{"formula": "wurtzite BeO", "sg": "P63mc", "case": "interstitial N, charge -1, no free-carrier scattering, 1e20 defects/cm³", "xc": "PBEsol (partly with r2SCAN force constants) + T-matrix and Boltzmann transport", "remark": "the same calculation in r2SCAN missed its lab check on dopants that give free carriers; the defect's scattering is probably a little low", "mean phonon-defect scattering rate (3 THz) [ns⁻¹]": 3.1, "mean phonon-defect scattering rate (4 THz) [ns⁻¹]": 13, "mean phonon-defect scattering rate (6 THz) [ns⁻¹]": 260, "mean phonon-defect scattering rate (8 THz) [ns⁻¹]": 150, "mean phonon-defect scattering rate (12 THz) [ns⁻¹]": 130, "mean phonon-defect scattering rate (16 THz) [ns⁻¹]": 110}
{"formula": "ZnTe", "case": "carbon dopant on a tellurium site (CTe), N_defect = 1e20 cm^-3, charge state -2, free-carrier scattering omitted", "xc": "HSE06 (partly with r2SCAN force constants) + T-matrix and Boltzmann transport", "remark": "the same calculation in r2SCAN missed its lab check on dopants that give free carriers; the defect's scattering is probably a little low", "mean phonon-defect scattering rate (0.5 THz) [ns⁻¹]": 0.17, "mean phonon-defect scattering rate (1 THz) [ns⁻¹]": 2.7, "mean phonon-defect scattering rate (1.5 THz) [ns⁻¹]": 30, "mean phonon-defect scattering rate (2 THz) [ns⁻¹]": 100}
{"formula": "rutile SnO2", "case": "chromium dopant on a tin site (CrSn), neutral charge state, spin moment 2 μB, defect density 1×10²⁰ cm⁻³", "xc": "PBEsol (partly with r2SCAN force constants) + T-matrix and Boltzmann transport", "remark": "the same calculation in r2SCAN missed its lab check; leaves out scattering by the defect's spin or reorientation; sensitive to a small gap between the defect's levels", "mean phonon-defect scattering rate (1.5 THz) [ns⁻¹]": 0.94, "mean phonon-defect scattering rate (2 THz) [ns⁻¹]": 3.0, "mean phonon-defect scattering rate (3 THz) [ns⁻¹]": 23, "mean phonon-defect scattering rate (4 THz) [ns⁻¹]": 47, "mean phonon-defect scattering rate (6 THz) [ns⁻¹]": 73, "mean phonon-defect scattering rate (8 THz) [ns⁻¹]": 140}
{"formula": "BN", "sg": "No. 216", "case": "chlorine dopant on a nitrogen site (ClN), charge q = 0, n_def = 1×10²⁰ cm⁻³", "xc": "HSE06 (partly with r2SCAN force constants) + T-matrix and Boltzmann transport", "remark": "the same calculation in r2SCAN missed its lab check; from a small supercell, whose images affect the defect strongly", "mean phonon-defect scattering rate (3 THz) [ns⁻¹]": 0.23, "mean phonon-defect scattering rate (4 THz) [ns⁻¹]": 0.80, "mean phonon-defect scattering rate (6 THz) [ns⁻¹]": 5.1, "mean phonon-defect scattering rate (8 THz) [ns⁻¹]": 25, "mean phonon-defect scattering rate (12 THz) [ns⁻¹]": 310, "mean phonon-defect scattering rate (16 THz) [ns⁻¹]": 200}